Calculated properties

| compound | space group | system | functional | remark | isotropic ²⁹Si hyperfine coupling a [MHz] | axial ²⁹Si hyperfine coupling b (A∥ = a + 2b) [MHz] |
|---|---|---|---|---|---|---|
| c-Si | - | (Ge(Si)–Zn(Si)) defect complex, charge -1, spin 1/2, about Cs symmetry, nucleus: Si with 4 Si at 2.35 to 2.36 Å, 3.81 Å from the atom with the most spin | HSE06 | sensitive to the k-mesh; the isotropic part lacks core polarization | -16.1 | -4.58 |
| zinc-blende SiGe | F-43m | vacancy of Si, an ordered alloy, charge -2, spin 1, about C3v symmetry, nucleus: Si with 4 Ge at 2.40 to 2.44 Å, 4.45 Å from the atom with the most spin, mean of 3 alike | HSE06 | the ground state is unsure; rough, as it's sensitive to the k-mesh; the isotropic part lacks core polarization | -5.43 | -1.05 |